interstitial H near the HfO₂/Ga-terminated GaAs(001) interface, 2.5 Å into the GaAs from interface 2, the lower cation-terminated (001) face of GaAs against HfO2, bonded to 1 As at charge +1, bonded to 1 Ga at charge -1
functional: TASK
remark: one site in one model; its depth differs with its charge; the same calculation in HSE06 missed its lab check
ε(+1/-1) − E_VBM, GaAs: 0.87 eV

interstitial O near the Al₂O₃/Ga-terminated GaAs(001) interface, 8.1 Å into the GaAs from interface 2, the lower cation-terminated (001) face of GaAs against Al2O3, bonded to 1 As + 1 Ga at charge 0, bonded to 4 Ga at charge -2
functional: HSE06 hybrid DFT
remark: one site in one model; a metastable level; this method missed its lab check
ε(-1/-2) − E_VBM, GaAs: 0.21 eV
E_CBM(GaAs) − ε(-1/-2): 1.04 eV
-1/-2 trap level above the valence band edge of amorphous Al₂O₃: 3.01 eV
(-1/-2) charge transition level below the CBM of amorphous Al₂O₃: 2.43 eV

a P vacancy near the interface of pseudomorphic In0.5Ga0.5P on GaAs(001), 3.5 Å into the In0.5Ga0.5P from interface 1, at a site bonded to 2 Ga + 2 In
functional: TASK
remark: one site in one model; the same calculation in HSE06 missed its lab check
ε(+1/0) − E_VBM, GaAs: 0.70 eV
ε(0/-1) − E_VBM, GaAs: 0.81 eV